First-principles data

HfZr2N3 (P-3m1), +2.25% uniaxial strain along [0001] by DFT (PBE) => average volume per atom 12 Å³ per atom
trigonal Ba3CoV2O9 (P-3m1) by PBE+U => average volume per atom 13 Å³ per atom